Calculated properties

orthorhombic Al2GaIn3Sb3As3 (Pmm2), 1 + 1 superlattice
functional: MACE-MPA-0 (machine-learned potential)
transverse elastic wave velocity in the polycrystal: 2.125 km s⁻¹
Debye temperature derived from elastic moduli: 228.7 K